{"formula": "gas-phase DEA reaction GaFI2 + e⁻ → GaFI + I⁻", "xc": "r2SCAN-D4//ωB97X-D3(BJ)", "remark": "not checked against measurements", "thermodynamic threshold (T = 0 K) [eV]": -0.20}
{"formula": "δ-AuSn", "sg": "#194", "case": "(11-20) single crystal, in-plane transport perpendicular to [0001], fully diffuse surface scattering (p = 0)", "xc": "r2SCAN + a Boltzmann size-effect model", "remark": "not checked against measurements; its bulk resistivity comes from a calculation that missed its lab check", "thin-film resistivity at 295 K and 5 nm thickness [μΩ·cm]": 21.8, "thin-film resistivity at 295 K and 10 nm thickness [μΩ·cm]": 16.4, "thin-film resistivity at 295 K and 20 nm thickness [μΩ·cm]": 13.5}
{"formula": "CH3NH on the Si-terminated (111) surface of NiSi2", "xc": "rev-vdW-DF2", "q_Bader(ads) [e]": -0.71, "work function shift on adsorption at 1 adsorbate per 1.15 nm² [eV]": -0.37, "highest-frequency harmonic mode of the adsorbate [cm^-1]": 3452}
{"formula": "gas-phase reaction Ru(C6H6)(cod) → Ru(cod) + C6H6", "case": "cod: 1,5-cyclooctadiene", "xc": "PBE0-D3(BJ)", "remark": "not checked against measurements", "bond dissociation enthalpy, ΔH_298 [kJ mol⁻¹]": 236.7, "reaction entropy change at 298 K, 1 bar [J/(mol K)]": 180}